Calculated properties

amorphous oxide of Ga and Zn in the atomic ratio 1:1, O atom (bonded to 3 Zn; 2.93 Å from the defect) at an O vacancy holding one H (charge +1; as H on metal; the missing O was bonded to 1 Ga and 3 Zn; nearest metals Zn at 1.7 Å, Zn at 1.8 Å, Zn at 2.6 Å, Ga at 3.2 Å and Ga at 3.2 Å) by r²SCAN (remark: not checked against measurements; a learned potential made the glass; includes a lasting rearrangement of the glass; without the cell's charged background, about 0.2 eV higher per unit of positive charge; with the core hole its sign may differ) → initial-state O 1s core-level binding energy shift relative to the O average in the defect-free film -0.47 eV, initial-state O 1s core-level binding energy shift relative to the same atom in the defect-free structure -0.05 eV
InGaZnO4 (amorphous), O atom (bonded to 1 In and 2 Zn; 3.42 Å from the defect) at an O vacancy (charge 0; the missing O was bonded to 1 In, 1 Ga and 2 Zn; nearest metals Ga at 1.5 Å, Zn at 1.7 Å, In at 2.3 Å, Zn at 2.6 Å and Zn at 3.3 Å) by r²SCAN (remark: not checked against measurements; a learned potential made the glass; with the core hole its sign may differ) → initial-state O 1s core-level binding energy shift relative to the O average in the defect-free film -0.42 eV, initial-state O 1s core-level binding energy shift relative to the same atom in the defect-free structure -0.10 eV
amorphous In-Ga-Zn oxide (In:Ga:Zn = 1:1:2), O atom (bonded to 1 Ga and 2 Zn; 3.32 Å from the defect) at an O vacancy (charge +2; the missing O was bonded to 1 Ga and 2 Zn; nearest metals Zn at 2.4 Å, Zn at 2.5 Å, Ga at 3.0 Å, Zn at 3.6 Å and Zn at 3.6 Å) by r²SCAN (remark: not checked against measurements; a learned potential made the glass; without the cell's charged background, about 0.2 eV higher per unit of positive charge; with the core hole its sign may differ) → initial-state O 1s core-level binding energy shift relative to the O average in the defect-free film 0.45 eV, initial-state O 1s core-level binding energy shift relative to the same atom in the defect-free structure 0.40 eV
amorphous oxide of In and Zn in the atomic ratio 1:5, O atom (bonded to 2 In and 1 Zn; 3.09 Å from the defect) at an O vacancy (charge 0; the missing O was bonded to 3 In and 2 Zn; nearest metals In at 1.5 Å, Zn at 2.2 Å, Zn at 2.3 Å, In at 2.6 Å and In at 2.6 Å) by r²SCAN (remark: not checked against measurements; a learned potential made the glass; with the core hole its sign may differ) → initial-state O 1s core-level binding energy shift relative to the O average in the defect-free film -0.24 eV, initial-state O 1s core-level binding energy shift relative to the same atom in the defect-free structure 0.33 eV
amorphous indium gallium zinc oxide with an atomic ratio of In:Ga:Zn = 4:2:3, O atom (bonded to 1 In, 1 Ga and 2 Zn; 3.30 Å from the defect) at an O vacancy (charge 0; the missing O was bonded to 3 In and 1 Zn; nearest metals In at 1.8 Å, Zn at 1.8 Å, In at 2.5 Å, In at 3.1 Å and Zn at 3.6 Å) by r²SCAN (remark: not checked against measurements; a learned potential made the glass; with the core hole its sign may differ) → initial-state O 1s core-level binding energy shift relative to the O average in the defect-free film 0.28 eV, initial-state O 1s core-level binding energy shift relative to the same atom in the defect-free structure -0.10 eV
amorphous In-Ga-Zn oxide (In:Ga:Zn = 1:3:2), O atom (bonded to 2 Ga and 1 Zn; 2.93 Å from the defect) at an O vacancy (charge +2; the missing O was bonded to 2 Ga and 1 Zn; nearest metals Ga at 2.3 Å, Zn at 2.7 Å, Ga at 3.2 Å, Ga at 3.4 Å and Zn at 3.5 Å) by r²SCAN (remark: not checked against measurements; a learned potential made the glass; without the cell's charged background, about 0.2 eV higher per unit of positive charge; with the core hole its sign may differ) → initial-state O 1s core-level binding energy shift relative to the O average in the defect-free film 0.46 eV, initial-state O 1s core-level binding energy shift relative to the same atom in the defect-free structure 0.35 eV
amorphous indium gallium zinc oxide with an atomic ratio of In:Ga:Zn = 1:1:4, O atom (bonded to 2 In and 2 Zn; 3.58 Å from the defect) at interstitial H (charge -1; as a hydroxyl; nearest metals Ga at 2.4 Å, Zn at 2.5 Å, Zn at 2.6 Å, Ga at 2.8 Å and Ga at 3.0 Å) by r²SCAN (remark: not checked against measurements; a learned potential made the glass; it may ionize in a larger cell; metals trap two of the electrons, and in HSE06 such forms are almost never as stable as charge +1; without the cell's charged background, about 0.2 eV higher per unit of positive charge; with the core hole its sign may differ) → initial-state O 1s core-level binding energy shift relative to the O average in the defect-free film 0.02 eV, initial-state O 1s core-level binding energy shift relative to the same atom in the defect-free structure 0.23 eV
amorphous indium gallium zinc oxide with an atomic ratio of In:Ga:Zn = 3:1:1, O atom (bonded to 4 In; 2.75 Å from the defect) at an O vacancy holding one H (charge +1; as H on metal; the missing O was bonded to 1 In and 3 Zn; nearest metals Zn at 2.0 Å, Zn at 2.1 Å, Zn at 2.4 Å, In at 2.5 Å and In at 3.0 Å) by r²SCAN (remark: not checked against measurements; a learned potential made the glass; without the cell's charged background, about 0.2 eV higher per unit of positive charge; with the core hole its sign may differ) → initial-state O 1s core-level binding energy shift relative to the O average in the defect-free film -0.12 eV, initial-state O 1s core-level binding energy shift relative to the same atom in the defect-free structure -0.13 eV
amorphous indium gallium zinc oxide with an atomic ratio of In:Ga:Zn = 10:1:1, O atom (bonded to 4 In; 3.90 Å from the defect) at interstitial H (charge +1; as a hydroxyl; nearest metals In at 2.5 Å, In at 2.6 Å, In at 2.8 Å, In at 2.9 Å and In at 2.9 Å) by r²SCAN (remark: not checked against measurements; a learned potential made the glass; the structure isn't a minimum in HSE06; includes a lasting rearrangement of the glass; without the cell's charged background, about 0.2 eV higher per unit of positive charge; with the core hole its sign may differ) → initial-state O 1s core-level binding energy shift relative to the O average in the defect-free film 0.02 eV, initial-state O 1s core-level binding energy shift relative to the same atom in the defect-free structure -0.03 eV
Ga2O3 (amorphous), O atom (bonded to 3 Ga; 2.80 Å from the defect) at interstitial H (charge +1; as a hydroxyl; nearest metals Ga at 2.5 Å, Ga at 2.7 Å, Ga at 2.8 Å, Ga at 2.8 Å and Ga at 2.8 Å) by r²SCAN (remark: not checked against measurements; a learned potential made the glass; without the cell's charged background, about 0.2 eV higher per unit of positive charge; with the core hole its sign may differ) → initial-state O 1s core-level binding energy shift relative to the O average in the defect-free film 0.46 eV, initial-state O 1s core-level binding energy shift relative to the same atom in the defect-free structure 0.25 eV
amorphous oxide of In and Zn in the atomic ratio 1:1, O atom (bonded to 2 In and 1 Zn; 2.86 Å from the defect) at an O vacancy (charge +2; the missing O was bonded to 4 In; nearest metals In at 2.1 Å, In at 2.3 Å, In at 2.6 Å, In at 2.7 Å and Zn at 3.0 Å) by r²SCAN (remark: not checked against measurements; a learned potential made the glass; includes a lasting rearrangement of the glass; without the cell's charged background, about 0.2 eV higher per unit of positive charge; with the core hole its sign may differ) → initial-state O 1s core-level binding energy shift relative to the O average in the defect-free film -0.56 eV, initial-state O 1s core-level binding energy shift relative to the same atom in the defect-free structure -0.08 eV
amorphous oxide of In and Zn in the atomic ratio 1:3, O atom (bonded to 1 In and 3 Zn; 3.78 Å from the defect) at interstitial H (charge +1; as a hydroxyl; nearest metals Zn at 2.5 Å, Zn at 2.5 Å, Zn at 2.6 Å, Zn at 2.6 Å and Zn at 2.6 Å) by r²SCAN (remark: not checked against measurements; a learned potential made the glass; includes a lasting rearrangement of the glass; without the cell's charged background, about 0.2 eV higher per unit of positive charge; with the core hole its sign may differ) → initial-state O 1s core-level binding energy shift relative to the O average in the defect-free film -0.42 eV, initial-state O 1s core-level binding energy shift relative to the same atom in the defect-free structure 0.01 eV
amorphous indium gallium zinc oxide with an atomic ratio of In:Ga:Zn = 1:2:1, O atom (bonded to 2 In and 1 Ga; 2.89 Å from the defect) at an O vacancy holding one H (charge -1; as H on metal; the missing O was bonded to 2 In and 1 Ga; nearest metals Ga at 1.6 Å, In at 1.9 Å, In at 2.3 Å, In at 3.2 Å and Zn at 3.3 Å) by r²SCAN (remark: not checked against measurements; a learned potential made the glass; metals trap two of the electrons, and in HSE06 such forms are almost never as stable as charge +1; without the cell's charged background, about 0.2 eV higher per unit of positive charge; with the core hole its sign may differ) → initial-state O 1s core-level binding energy shift relative to the O average in the defect-free film -0.20 eV, initial-state O 1s core-level binding energy shift relative to the same atom in the defect-free structure 0.14 eV
amorphous In-Ga-Zn oxide (In:Ga:Zn = 2:1:2), O atom (bonded to 1 In and 2 Zn; 2.69 Å from the defect) at interstitial H (charge -1; as a hydroxyl; nearest metals Zn at 2.6 Å, In at 2.7 Å, In at 2.7 Å, Zn at 2.9 Å and In at 2.9 Å) by r²SCAN (remark: not checked against measurements; a learned potential made the glass; it may ionize in a larger cell; metals trap two of the electrons, and in HSE06 such forms are almost never as stable as charge +1; without the cell's charged background, about 0.2 eV higher per unit of positive charge; with the core hole its sign may differ) → initial-state O 1s core-level binding energy shift relative to the O average in the defect-free film -0.11 eV, initial-state O 1s core-level binding energy shift relative to the same atom in the defect-free structure 0.02 eV
amorphous oxide of Ga and Zn in the atomic ratio 5:1, O atom (bonded to 1 Ga and 2 Zn; to 2 Ga and 1 Zn without the defect; 3.67 Å from the defect) at interstitial H (charge -1; as a hydroxyl; nearest metals Ga at 2.3 Å, Ga at 2.4 Å, Ga at 2.4 Å, Ga at 2.9 Å and Ga at 3.0 Å) by r²SCAN (remark: not checked against measurements; a learned potential made the glass; metals trap two of the electrons, and in HSE06 such forms are almost never as stable as charge +1; without the cell's charged background, about 0.2 eV higher per unit of positive charge; with the core hole its sign may differ) → initial-state O 1s core-level binding energy shift relative to the O average in the defect-free film -0.35 eV, initial-state O 1s core-level binding energy shift relative to the same atom in the defect-free structure -0.40 eV
amorphous indium gallium zinc oxide with an atomic ratio of In:Ga:Zn = 2:2:1, O atom (bonded to 2 In and 1 Ga; to 3 In and 1 Ga without the defect; 3.77 Å from the defect) at interstitial H (charge -1; as a hydroxyl; nearest metals Ga at 2.4 Å, In at 2.4 Å, Zn at 2.5 Å, Zn at 2.7 Å and In at 3.1 Å) by r²SCAN (remark: not checked against measurements; a learned potential made the glass; metals trap two of the electrons, and in HSE06 such forms are almost never as stable as charge +1; includes a lasting rearrangement of the glass; without the cell's charged background, about 0.2 eV higher per unit of positive charge; with the core hole its sign may differ) → initial-state O 1s core-level binding energy shift relative to the O average in the defect-free film -0.15 eV, initial-state O 1s core-level binding energy shift relative to the same atom in the defect-free structure -0.43 eV
amorphous In-Ga-Zn oxide (In:Ga:Zn = 2:3:1), O atom (bonded to 1 In and 2 Ga; 3.92 Å from the defect) at interstitial H (charge +1; as a hydroxyl; nearest metals Ga at 2.4 Å, Ga at 2.5 Å, Ga at 2.8 Å, Ga at 2.8 Å and In at 3.2 Å) by r²SCAN (remark: not checked against measurements; a learned potential made the glass; without the cell's charged background, about 0.2 eV higher per unit of positive charge; with the core hole its sign may differ) → initial-state O 1s core-level binding energy shift relative to the O average in the defect-free film 0.06 eV, initial-state O 1s core-level binding energy shift relative to the same atom in the defect-free structure 0.03 eV
amorphous indium gallium zinc oxide with an atomic ratio of In:Ga:Zn = 3:1:2, O atom (bonded to 3 In and 1 Zn; 3.24 Å from the defect) at interstitial H (charge -1; as H on metal; nearest metals In at 1.7 Å, Ga at 1.9 Å, Zn at 2.9 Å, Ga at 3.0 Å and Ga at 3.2 Å) by r²SCAN (remark: not checked against measurements; a learned potential made the glass; usually not the lowest form at this charge; without the cell's charged background, about 0.2 eV higher per unit of positive charge; with the core hole its sign may differ) → initial-state O 1s core-level binding energy shift relative to the O average in the defect-free film 0.17 eV, initial-state O 1s core-level binding energy shift relative to the same atom in the defect-free structure -0.06 eV
amorphous oxide of In and Ga in the atomic ratio 1:1, O atom (bonded to 2 In and 1 Ga; 3.05 Å from the defect) at an O vacancy (charge +2; the missing O was bonded to 1 In and 3 Ga; nearest metals In at 2.0 Å, Ga at 2.3 Å, Ga at 2.5 Å, Ga at 2.6 Å and Ga at 2.9 Å) by r²SCAN (remark: not checked against measurements; a learned potential made the glass; without the cell's charged background, about 0.2 eV higher per unit of positive charge; with the core hole its sign may differ) → initial-state O 1s core-level binding energy shift relative to the O average in the defect-free film 0.33 eV, initial-state O 1s core-level binding energy shift relative to the same atom in the defect-free structure 0.18 eV
amorphous indium gallium zinc oxide with an atomic ratio of In:Ga:Zn = 5:1:3, O atom (bonded to 3 In and 1 Zn; to 3 In without the defect; 2.52 Å from the defect) at an O vacancy (charge +2; the missing O was bonded to 3 In and 1 Zn; nearest metals Zn at 2.1 Å, In at 2.5 Å, In at 2.8 Å, In at 2.9 Å and Zn at 3.2 Å) by r²SCAN (remark: not checked against measurements; a learned potential made the glass; includes a lasting rearrangement of the glass; without the cell's charged background, about 0.2 eV higher per unit of positive charge; with the core hole its sign may differ) → initial-state O 1s core-level binding energy shift relative to the O average in the defect-free film -0.03 eV, initial-state O 1s core-level binding energy shift relative to the same atom in the defect-free structure 0.22 eV
amorphous indium gallium zinc oxide with an atomic ratio of In:Ga:Zn = 5:1:6, O atom (bonded to 1 In and 3 Zn; 3.90 Å from the defect) at an O vacancy holding one H (charge -1; as H on metal; the missing O was bonded to 4 In; nearest metals In at 1.7 Å, In at 2.2 Å, In at 2.3 Å, In at 2.6 Å and In at 3.7 Å) by r²SCAN (remark: not checked against measurements; a learned potential made the glass; it may ionize in a larger cell; metals trap two of the electrons, and in HSE06 such forms are almost never as stable as charge +1; without the cell's charged background, about 0.2 eV higher per unit of positive charge; with the core hole its sign may differ) → initial-state O 1s core-level binding energy shift relative to the O average in the defect-free film 0.52 eV, initial-state O 1s core-level binding energy shift relative to the same atom in the defect-free structure 0.26 eV
amorphous indium gallium zinc oxide with an atomic ratio of In:Ga:Zn = 1:4:1, O atom (bonded to 1 Ga and 2 Zn; 3.67 Å from the defect) at interstitial H (charge +1; as a hydroxyl; nearest metals Ga at 2.5 Å, In at 2.7 Å, Ga at 2.8 Å, In at 3.1 Å and Ga at 3.2 Å) by r²SCAN (remark: not checked against measurements; a learned potential made the glass; without the cell's charged background, about 0.2 eV higher per unit of positive charge; with the core hole its sign may differ) → initial-state O 1s core-level binding energy shift relative to the O average in the defect-free film 0.07 eV, initial-state O 1s core-level binding energy shift relative to the same atom in the defect-free structure 0.20 eV
amorphous indium gallium zinc oxide with an atomic ratio of In:Ga:Zn = 1:3:6, O atom (bonded to 1 In, 1 Ga and 1 Zn; 3.25 Å from the defect) at an O vacancy holding one H (charge +1; as H on metal; the missing O was bonded to 1 In, 1 Ga and 1 Zn; nearest metals Ga at 2.0 Å, Zn at 2.3 Å, In at 2.7 Å, Zn at 3.3 Å and Zn at 3.5 Å) by r²SCAN (remark: not checked against measurements; a learned potential made the glass; includes a lasting rearrangement of the glass; without the cell's charged background, about 0.2 eV higher per unit of positive charge; with the core hole its sign may differ) → initial-state O 1s core-level binding energy shift relative to the O average in the defect-free film -0.70 eV, initial-state O 1s core-level binding energy shift relative to the same atom in the defect-free structure -0.04 eV
amorphous indium gallium zinc oxide with an atomic ratio of In:Ga:Zn = 3:2:1, O atom (neighbours Ga at 1.95 Å (which has 4 O), Ga at 1.98 Å (4 O), Zn at 2.00 Å (4 O), In at 2.06 Å (4 O); 2.88 Å from the defect) at an O vacancy holding one H (charge +1; as H on metal; the missing O was bonded to 2 In, 1 Ga and 1 Zn; nearest metals Ga at 1.9 Å, Zn at 2.5 Å, In at 2.7 Å, In at 3.1 Å and In at 3.6 Å) by r²SCAN (remark: not checked against measurements; a learned potential made the glass; without the cell's charged background, about 0.2 eV higher per unit of positive charge; with the core hole its sign may differ) → initial-state O 1s core-level binding energy shift relative to the O average in the defect-free film 1.51 eV, initial-state O 1s core-level binding energy shift relative to the same atom in the defect-free structure 0.39 eV
amorphous indium gallium zinc oxide with an atomic ratio of In:Ga:Zn = 2:1:1, O atom (neighbours Ga at 1.84 Å (which has 4 O), In at 2.10 Å (4 O), In at 2.20 Å (5 O); 2.59 Å from the defect) at an O vacancy holding one H (charge -1; as H on metal; the missing O was bonded to 2 In and 2 Zn; nearest metals Zn at 1.5 Å, Zn at 2.1 Å, In at 2.5 Å, In at 2.5 Å and In at 2.9 Å) by r²SCAN (remark: not checked against measurements; a learned potential made the glass; it may ionize in a larger cell; metals trap two of the electrons, and in HSE06 such forms are almost never as stable as charge +1; includes a lasting rearrangement of the glass; without the cell's charged background, about 0.2 eV higher per unit of positive charge; with the core hole its sign may differ) → initial-state O 1s core-level binding energy shift relative to the O average in the defect-free film 0.48 eV, initial-state O 1s core-level binding energy shift relative to the same atom in the defect-free structure 0.48 eV
amorphous indium gallium zinc oxide with an atomic ratio of In:Ga:Zn = 4:1:1, O atom (neighbours Zn at 1.97 Å (which has 4 O), Zn at 2.08 Å (5 O), In at 2.12 Å (5 O), In at 2.21 Å (6 O)), defect-free, quenched sample 4 by r²SCAN (remark: not checked against measurements; a learned potential made the glass) → initial-state O 1s core-level binding energy shift relative to the O average in the defect-free film -0.17 eV